Computed values

DFT (PBE) predicts that orthorhombic In3AsSb2 in Imm2, No. 44 has a volume of 34 Å³ per atom.